Simulation summary

Task: estimate the HSE06+D3 result for ThBeAsN [R-3m].
Answer: calculated band gap 1.54 eV